At the DFT-HSE06 level, O26SeZn27 in F-43m, cubic shows a ΔH_f of -1.48 eV per atom.
According to DFT-r2SCAN, LaBiO4 in C2/c has a ρ of 7.67 g/cc, an E_compound − E_competing phases of 18 meV atom⁻¹ and an atomisation energy per atom of 5.09 eV per atom.
At the r2SCANh level, Ba4O16Sn11Zn in Pm, monoclinic shows a theoretical electronic band gap E_g with SOC included of 2.48 eV, a ρ of 5.77 g/cc and an E_compound − E_competing phases of 87 meV atom⁻¹.
According to r2SCAN+rVV10, AgGaTe2 in I-42d has a splitting between the lowest and next conduction bands at the conduction band minimum of 1.38 eV, a minimum VB1–VB2 splitting over states near the VBM of 0.11 eV, a minimum eigenvalue of the hole effective-mass tensor of 0.26 m₀, an effective hole mass m_h* along the direction of largest mass of 0.52 m₀, an energy separation between the VBM and the opposite-spin valence band edge of 0.00 eV and a splitting between the top two valence bands at the VBM of 0.18 eV.
At the r2SCAN+rVV10 level, a neutral vacant I site in I8Na6Tl in Fm-3m, cubic (I-rich) shows an E_f of 0.89 eV.
According to DFT-r2SCAN, Fe3GaNi6 in P2_1/m, monoclinic has a ρ of 8.74 g/cc, an E_compound − E_competing phases of 27 meV atom⁻¹, an atomisation energy per atom of 4.63 eV per atom and a N(E_F) of 0.59 per eV per atom.
At the DD-r2SCANH with spin-orbit coupling level, HgP2 in P4_32_12, tetragonal shows a DD-r2SCANH minimum direct gap minus fundamental gap of 0.11 eV.
According to r2SCAN+rVV10, the (01-11) surface of CHf2N4 in P-3m1, trigonal has a γ_surf of 1.22 J m-2.
At the DFT-r2SCAN level, NaPSr in P-62m, hexagonal shows a compression modulus of 41 GPa.
At the DFT-r2SCAN level, the (1 0 0) surface of Ca3GaO in Pm-3m, cubic (remark: on the Ca2O side of (100), nearest to Ca and Ga) shows a final-state energy for H2 dissociation onto adjacent sites (r2SCAN) of -1.12 eV.
At the DFT-HSE06 level, SrNdCrO4 in I4mm shows a cell volume per atom of 12.9 Å³ per atom.
At the r2SCAN+rVV10 level, AsMnSe4 in C2/m, monoclinic shows an interlayer sliding barrier of 1.18 meV/Å² and a sliding energy barrier (higher value if there are two interlayer gaps) of 1.18 meV/Å².
At the r2SCAN+rVV10 level, MnNb2O6 in Pbcn shows a ΔH_f of -2.80 eV per atom.
At the DFT-r2SCAN level, K2PtAs2 in Cmcm shows a ρ of 5.00 g/cc, an E_compound − E_competing phases of 7 meV atom⁻¹ and an atomisation energy per atom of 3.24 eV per atom.
At the r2SCAN+rVV10 level, the (2 1 3) surface of Cu3SbTe4 in I-42m, tetragonal shows a γ_surf of 0.46 J m-2.
At the DFT-HSE06 level, Ag3S2SbSe2 in C2, monoclinic shows a theoretical E_gap of 1.07 eV.
At the r2SCANh level, AlCuO8S2 in C2/m, monoclinic shows a magnetization M of 0.00 μB per atom.
According to r2SCAN+U, CeNiO6Te in P4_2nm, tetragonal has a magnetization M of 0.00 μB per atom.
According to RPA on RPBE's orbitals, for r2SCAN's lowest face, CuGa2Ta in P4/mmm, tetragonal has a surface energy in the random phase approximation of 1.83 J m-2.
At the r2SCAN, against HSE06's band edges level, H at an interstitial site in AlGa2InO6 in C2/c, monoclinic shows a H⁺ interstitial formation energy at the top of the valence band (chemical potential from H2 gas) of -2.36 eV.
At the DFT-r2SCAN level, a neutral vacant Zn site in AsNaZn in P4/nmm, tetragonal shows a total magnetic moment change ΔM upon vacancy formation of 0.00 Bohr magnetons.
According to DFT-PBEsol, InPd7Sb16Sm8 in I-4m2, tetragonal has a compression modulus of 79 GPa.
According to r2SCAN+rVV10, Na2ZnS2 in Ibam has a cell volume per atom of 20.5 Å³ per atom.
Experimentally, ZnO (P63mc) has a hole mass of 0.59 m_e (overall value). At the DFT-r2SCAN level, wurtzite ZnO in P63mc shows a splitting between the lowest and next conduction bands at the conduction band minimum of 4.64 eV, a minimum VB1–VB2 splitting over states near the VBM of 0.00 eV, a minimum eigenvalue of the hole effective-mass tensor of 1.63 m₀, an effective hole mass m_h* along the direction of largest mass of 2.69 m₀, an energy separation between the VBM and the opposite-spin valence band edge of 0.00 eV and a splitting between the top two valence bands at the VBM of 0.00 eV.